the aqueous cleavage of the Si-N bond of Si(NH2)2(OH)-NHSiH3 (a cluster model of silicon nitride) by water (helped by H3PO4), 3 further explicit waters, etchant at 1 mol/L, associative path by r2SCAN-D4/SMD//B3LYP-D4 (remark: this method missed its lab check; in ωB97M-V/SMD it lies below a neighboring minimum, so is no barrier from that side) → Gibbs energy of the sixth transition state relative to the separated reactants (H transfer, 25 °C) -33.8 kJ/mol, Gibbs energy of the seventh transition state relative to the separated reactants (H transfer, 25 °C) -37.5 kJ/mol